Within hybrid DFT (HSE06), orthorhombic Sr2CeO4 [Pbam] is found to have a theoretical minimum direct band gap of 4.28 eV and a theoretical SOC-corrected band gap of 4.05 eV.
Within r2SCAN+rVV10, the (110) face of defect chalcopyrite CdGa2S4 [I-4] is found to have a surface formation energy of 0.66 J/m^2.
Within hybrid DFT (HSE06), Tl2PbS2 [R-3m] is found to have a theoretical minimum direct band gap of 0.63 eV and a theoretical SOC-corrected band gap of 0.26 eV.
monoclinic Mg3Al9O15N [Pm] was studied in hybrid DFT (HSE06), where its theoretical bandgap energy equals 5.83 eV.
Within DFT (r2SCAN), tetragonal ordered Mg0.5Zn0.5S [P-4m2] is found to have a ΔEf of -1.30 eV atom⁻¹.
Within DFT (r2SCAN), the (10-11) surface of Au2InGa2 [P63/mmc] is found to have a surface formation energy of 0.86 J/m^2.
Interstitial Cl in Hg2ZnSe3 [Cc] was studied in the study of a defect (r2SCAN+rVV10, against HSE06's band edges), where its defect formation energy E_f (EF at midgap, most favorable chemical potentials) equals 1.24 eV and its formation energy of the interstitial with the Fermi level at midgap, referenced to the pure element equals -0.07 eV.
Within the study of a defect (r2SCAN, against HSE06's band edges), zinc at the indium position in wurtzite InP is found to have a defect formation energy E_f (EF at midgap, most favorable chemical potentials) of 0.31 eV.
Within r2SCAN+rVV10, the (11-20) face of hexagonal Ni2Sn [P63/mmc] (non-spin-polarized) is found to have a surface formation energy of 1.47 J/m^2.
Within r2SCAN+U, the (10-13) face of trigonal Mn4Ta2O9 [P-3c1] is found to have a surface formation energy of 1.01 J/m^2.
tetragonal Zr2SiAs3 [P-4m2] was studied in DFT (r2SCAN), where its mass density equals 6.49 g/cc, its formation energy ΔEcp relative to the most competing phases equals 32 meV atom⁻¹, its cohesive energy (E_coh) equals 5.00 eV atom⁻¹ and its electronic density of states at the Fermi level N(EF) equals 0.27 per eV per atom.
Within DFT (r2SCAN), hexagonal Ti4ZnN2 [P63/mmc] is found to have a mass density of 5.30 g/cc, a formation energy ΔEcp relative to the most competing phases of 52 meV atom⁻¹, a cohesive energy (E_coh) of 5.50 eV atom⁻¹ and an electronic density of states at the Fermi level N(EF) of 0.45 per eV per atom.